{"compound": "Si_3≡Si• defect near the interface of SiO2 on Si-strained Si0.75Ge0.25(001)", "system": "0.8 Å into the Si0.75Ge0.25 from interface 2, total charge 0, reaction: Si• + HF → Si-F + H", "method": "LC-ωPBE", "remark": "one path at one site in one model; the released atom ends up bonded, not free; the products have a lower arrangement; not checked against measurements", "energy change from the isolated neutral dangling bond and gaseous HF to the final state [eV]": -0.22}
{"compound": "a Si dangling bond (backed by three Si) near the interface of Al2O3 on Si(001)", "system": "0.5 Å into the Si from interface 2, the lower (001) face of Si against Al2O3, total charge 0, reaction: Si• + HF → Si-F + H", "method": "LC-ωPBE", "remark": "one path at one site in one model; the released atom ends up bonded, not free; an end point may not be fully relaxed; the path dips below its end; the products have a lower arrangement; not checked against measurements", "energy change from the isolated neutral dangling bond and gaseous HF to the final state [eV]": -0.35}
{"compound": "Si₂Ge≡Ge• centre near the SiO2/relaxed Si0.5Ge0.5(001) interface", "system": "0.9 Å into the Si0.5Ge0.5 from interface 1, total charge 0, reaction: Ge• + HF → Ge-F + H", "method": "r2SCAN meta-GGA", "remark": "one path at one site in one model; the released atom ends up bonded, not free; the products have a lower arrangement; not checked against measurements", "energy change from the isolated neutral dangling bond and gaseous HF to the final state [eV]": 0.02}